Computed values

Formula  Symmetry  Method  Result  experiment
Hg2MoO5  P-1  r2SCAN  calculated band gap 1.9 eV  -
CsSiIO6  P312  r2SCAN+rVV10  formation energy -1.5 eV per atom  -
NiOs2O6  P-31c  r2SCAN  formation energy -1.1 eV per atom  -
ThMn2AsN  Cmcm  HSE06  calculated band gap 0.0 eV  -
Na4AgHg2Cd  P-4m2  r2SCAN  volume 23 Å³ per atom  -
LaPtSi  P4/nmm  r2SCAN+rVV10  net magnetic moment 0.0 μB per atom  -
orthorhombic SrSnO3  Pnma  PBE  density 6.15 g/cm³; energy above competing phases -10 meV/atom; cohesive energy 5.03 eV/atom  density = 6.434 g/cm³ (perovskite, from unit-cell volume)
LiLaS2  Pna2_1  r2SCAN  volume 24 Å³ per atom  -